First-principles data

compound, symmetry, case, functional, remark, result
C10H10Cl2HgN6O2, "P-1, #2", pressurized to 1.5 GPa, HSE06+D3, -, d_max from N to its first coordination shell 1.329 Å; relative volume change -9.452 %
ScIn3AlN5, "Imm2, #44", "(001) biaxial strain, ε = +3%", DFT-HSE06, -, d_max from N to its first coordination shell 2.167 Å; perpendicular strain ε_⊥ along the (001) normal -4.582 %
C10H8N2, P21/c, at 3 GPa, HSE06+D3, -, d_max from N to its first coordination shell 1.168 Å; relative volume change -16.24 %
marcasite-type rhodium pernitride, -, uniaxially strained by +0.8% along [010], DFT-r2SCAN, -, d_max from N to its first coordination shell 1.304 Å; average transverse strain -0.117 %
In5N2Sb3, "Imm2, #44", uniaxially strained by +1.6% along [010], DFT-r2SCAN, -, d_max from N to its first coordination shell 2.261 Å; average transverse strain -0.594 %
C3Cl3N3, C2/c, at 4 GPa, HSE06+D3, -, d_max from N to its first coordination shell 1.323 Å; relative volume change -20.16 %
C12H10Cl2HgN2O4, "P-1, #2", pressurized to 1.5 GPa, r2SCAN+D3(BJ), -, d_max from N to its first coordination shell 1.336 Å; relative volume change -7.456 %
W3Mo2N5, "Cm, #8", "(001) biaxial strain, ε = -0.5%", DFT-r2SCAN, -, d_max from N to its first coordination shell 2.251 Å; perpendicular strain ε_⊥ along the (001) normal 0.483 %
BaMn2NP, "Cmcm, #63", pressurized to 2.5 GPa, DFT-PBEsol, not the ground state, d_max from N to its first coordination shell 1.798 Å; relative volume change -1.962 %
C5H10N2O5, "C2/c, #15", pressurized to 1.5 GPa, rVV10, -, d_max from N to its first coordination shell 1.027 Å; relative volume change -6.555 %
Ga2Al2N3P, "Cm, #8", uniaxially strained by -1% along [001], DFT-r2SCAN, -, d_max from N to its first coordination shell 2.125 Å; average transverse strain 0.225 %
LaMn2SiN, "Cmcm, #63", uniaxially strained by -1.5% along [100], DFT-r2SCAN, -, d_max from N to its first coordination shell 1.929 Å; average transverse strain 0.414 %
orthorhombic KCNS, -, -, DFT-PBEsol, -, d_max from N to its first coordination shell 1.193 Å
YTaN2O, "Pmc21, #26", pressurized to 5 GPa, DFT-HSE06, -, d_max from N to its first coordination shell 2.074 Å; relative volume change -2.732 %
sodium cyanamide, "C2/m, #12", "(001) biaxial strain, ε = +2%", DFT-HSE06, -, d_max from N to its first coordination shell 1.232 Å; perpendicular strain ε_⊥ along the (001) normal -1.737 %
C14H24N2NiO15P4, "C2/c, #15", "(001) biaxial strain, ε = -2%", r2SCAN+rVV10, -, d_max from N to its first coordination shell 1.346 Å